Task: estimate the LAK on r2SCAN geometries result for interstitial H (charge 0; as H on metal; nearest metals Zn at 1.8 Å, In at 2.4 Å, Zn at 2.5 Å, In at 2.9 Å and Ga at 3.2 Å) in low-density a-InGaZnO$_4$ (ρ = 5.53 g/cm³) (remark: not checked against measurements; a learned potential made the glass; this form is never the stable one in HSE06).
Answer: square root of the second central moment of the full EPR spectrum due to In, Ga and H hyperfine interactions 21.2 mT, residual In, Ga and H hyperfine-induced ESR width without the dominant nucleus (SD of the full spectrum about its centre) 11.3 mT and spin PR (fraction of the ~170-atom supercell) 0.028